Computed values

Task: estimate the LAK result for a Sb substitutional on S in CsLaS$_{2}$ in #166 (1 out of 14) (remark: doubtful: it includes the strain energy of another functional's geometry).
Answer: substitution energy E$_{sub}$ 3.99 eV

Task: estimate the DFT-PBEsol result for a Ba substitutional on Sr in SrAl$_{4}$ in #139 (1 out of 5).
Answer: substitution energy E$_{sub}$ -0.11 eV

Q: What does DFT (r2SCAN) give for an Au substitutional on Mg (3-fold site) in Mg$_{2}$AsI in #156 (-0.75% biaxial strain in the (0001) plane (indexed on the ordered cell), 1 in 18)?
A: The substitution energy E$_{sub}$ is 2.00 eV.

Task: estimate the PET-OMat-S+D3(BJ) (machine-learned potential) result for Cl substituting for S (next to 3 Mo) in WMoS2Se2 in P3m1 (under -1.5% of biaxial strain in the (0001) plane, 1 in 8).
Answer: substitution energy E$_{sub}$ 0.49 eV